Task: estimate the r2SCAN meta-GGA result for the Σ5 (210)[001] symmetric tilt grain boundary in bcc Ta (remark: not checked against measurements; may depend on the cell's size).
Answer: work of separation relative to the crystal's relaxed free surfaces 4.04 J/m²